DFT results

When the reaction O-[C4H12NSi]* + Mo(NtBu)2(NMe2)2 → O-Mo(NtBu)2(NMe2)* + [C4H12NSi]NMe2 (Mo(NtBu)2(NMe2)2 = bis(tert-butylimido)bis(dimethylamido)molybdenum) at a full inhibitor layer of bis(dimethylamino)dimethylsilane (bound by SiMe2(NMe2)2 + H* → SiC4H12N* + C2H7N; 2.1 per nm²), less one molecule per cell, on amorphous SiO2 with 4.1 OH per nm² (1.45 nm² cell, gas at 10 Pa) is calculated with transition-state theory on rev-vdW-DF2//r²SCAN+rVV10 (remark: not checked against measurements; one patch of a glass that a learned potential made; the reference layer relaxed to a lower form; the slab has a lower form; with estimated vibrations), the log10 of the forward rate constant from the adsorbed state (s⁻¹) at 250 °C is -8.8.
We ran transition-state theory on optB88-vdW//r²SCAN+rVV10 on the reaction O-H* + Mo(MeCp)(CO)2(NO) → O-Mo(CO)2(NO)* + MeCpH (Mo(MeCp)(CO)2(NO) = dicarbonyl(methylcyclopentadienyl)(nitrosyl)molybdenum) at a full inhibitor layer of bis(dimethylamino)dimethylsilane (bound by SiMe2(NMe2)2 + H* → SiC4H12N* + C2H7N; 1.8 per nm²) on amorphous Al2O3 with 7.2 OH per 100 Å² of surface (at a gas pressure of 10 Pa, in a 1.11 nm² simulation cell) (remark: not checked against measurements; an unconfirmed saddle; one patch of a glass that a learned potential made; the slab has a lower form; with estimated vibrations) and found that its log10 of the forward rate constant from the adsorbed state (s⁻¹) at 250 °C is -8.7.
We ran transition-state theory on optB88-vdW//r²SCAN+rVV10 on the reaction Si-H* + Ru(EtCp)2 → Si-Ru(EtCp)* + EtCpH (Ru(EtCp)2 = bis(ethylcyclopentadienyl)ruthenium) at a full inhibitor layer of butylphosphonic acid (bound by BuPO3H2 + H* → PC4H10O3* + H2; 5.1 per nm²), less one molecule per cell, on Si(100)-(2×1):H with one H per dimer atom (at a gas pressure of 10 Pa, in a 1.18 nm² simulation cell) (remark: not checked against measurements; a structure isn't fully relaxed; a surface atom is drawn up, over an unknown barrier; from a constrained structure, not a true saddle; its electronic state is in doubt; other bonds change too; with estimated vibrations) and found that its log10 of the forward rate constant from the adsorbed state (s⁻¹) at 250 °C is -50.9.
When the reaction [C5H7O2]* + Hf(NO3)4 → NO3* + [C5H7O2]Hf(NO3)3 at a full inhibitor layer of acetylacetone (enol) (bound by Hacac + NH2* → C5H7O2* + NH3; 3.4 per nm²), less one molecule per cell, on amorphous Si3N4 with 4.3 NH2 and 4.3 NH per nm² (1.16 nm² cell, gas at 10 Pa) is calculated with transition-state theory on rev-vdW-DF2//r²SCAN+rVV10 (remark: not checked against measurements; from a constrained structure, not a true saddle; its edge-sharing tetrahedra may be unusually reactive; one patch of a glass that a learned potential made; the slab has a lower form; with estimated vibrations), the log10 of the forward rate constant from the adsorbed state (s⁻¹) at 250 °C is -14.5.
When the reaction [I]* + Hf(NMe2)4 → NMe2* + [I]Hf(NMe2)3 (Hf(NMe2)4 = tetrakis(dimethylamido)hafnium) at a full inhibitor layer of iodoethane (bound by EtI → C2H5* + I*; 1.7 per nm²) on amorphous HfO2 with 6.7 OH per nm² (1.19 nm² cell, gas at 10 Pa) is calculated with transition-state theory on optB88-vdW//r²SCAN+rVV10 (remark: not checked against measurements; crowded by its periodic images; from a constrained structure, not a true saddle; one patch of a glass that a learned potential made; the constraint may raise the top; with estimated vibrations), the log10 of the forward rate constant from the adsorbed state (s⁻¹) at 250 °C is 8.9.
We ran transition-state theory on optB88-vdW//r²SCAN+rVV10 on the reaction [S]* + SiH2(NEt2)2 → NEt2* + [S]SiH2(NEt2) (SiH2(NEt2)2 = bis(diethylamino)silane) at a full inhibitor layer of butanethiol (bound by BuSH → C4H9* + S* + ½ H2; 2.7 per nm²) on bare W(110) (1.48 nm² cell, gas at 10 Pa) (remark: not checked against measurements; from a constrained structure, not a true saddle; with estimated vibrations) and found that its log10 of the forward rate constant from the adsorbed state (s⁻¹) at 250 °C is -16.9.
When the reaction Ru(tmm)(CO)3 → Ru(tmm)(CO)3* (between the inhibitors; Ru(tmm)(CO)3 = tricarbonyl(trimethylenemethane)ruthenium) at a full inhibitor layer of butylamine (bound by BuNH2 → C4H10N* + ½ H2; 2.5 per nm²) on Ru (0001), bare (at a gas pressure of 10 Pa, in a 1.57 nm² simulation cell) is calculated with transition-state theory on optB88-vdW//r²SCAN+rVV10 (remark: not checked against measurements; from a constrained structure, not a true saddle; the inhibitors move aside, over an unknown barrier; the top may be a constrained point on the way into the layer; with estimated vibrations), the log10 of the forward rate constant from the adsorbed state (s⁻¹) at 250 °C is 1.0.
We ran transition-state theory on rev-vdW-DF2//r²SCAN+rVV10 on the reaction [I]* + Hf(NMe2)4 → NMe2* + [I]Hf(NMe2)3 (Hf(NMe2)4 = tetrakis(dimethylamido)hafnium) at a full inhibitor layer of iodoethane (bound by EtI → C2H5* + I*; 2.7 per nm²) on bare Cu(111) (1.48 nm² cell, gas at 10 Pa) (remark: not checked against measurements; from a constrained structure, not a true saddle; with estimated vibrations) and found that its log10 of the forward rate constant from the adsorbed state (s⁻¹) at 250 °C is -5.4.